Computed values

Q: What does r²SCAN with spin–orbit coupling give for CeMo2O8 (space group P-3m1)?
A: The r2SCAN gap with the coupling is 2.05 eV.